cyclo[CCHCH(O)CHCHCH]* on Ir(211) | rev-vdW-DF2 | shortest bond from adsorbate O to surface Ir 1.96 Å | shortest bond from adsorbate C to surface Ir 2.11 Å | O-C bond length within the adsorbate 1.43 Å | longest C-C bond length within the adsorbate 1.54 Å